compound & case & method & remark & activation energy of the vacancy hop relative to W's own (barrier difference less binding) [eV] \\
\hline
Ge_W substitutional defect in amorphous WSi$_{2}$ & mean of the per-site values & r²SCAN & not checked against measurements; a learned potential made the glass; other atoms move most in some hops; some hops differ from the host atom's; only 2 sites gave a value; sites were chosen for an easy hop of the host's atom & -1.59 \\